Computed values

At the HISS level, the (11-20) surface of In3GaPSb3 (R3m) (6.6 Å film) (remark: doubtful: it includes the strain energy of another functional's geometry) shows a surface formation energy of 0.5 J m⁻².